Formula	Case	Functional	Remark	Core-electron binding energy shift ΔCEBE of In 3d from the In mean in the defect-free film [eV]
In-Zn-O in the amorphous phase (In:Zn at. ratio 5:1)	In atom (neighbours O at 2.10, 2.16, 2.16, 2.21, 2.22 and 2.35 Å; nearest metal In at 2.95 Å; 2.31 Å from the defect) at an O vacancy (charge +2; the missing O was bonded to 4 In; nearest metals In at 2.3 Å, In at 2.7 Å, In at 2.7 Å, In at 2.9 Å and In at 3.5 Å)	LAK ΔSCF on r2SCAN geometries	not checked against measurements; a learned potential made the glass; includes a lasting rearrangement of the glass; without the cell's charged background, about 0.2 eV higher per unit of positive charge	0.03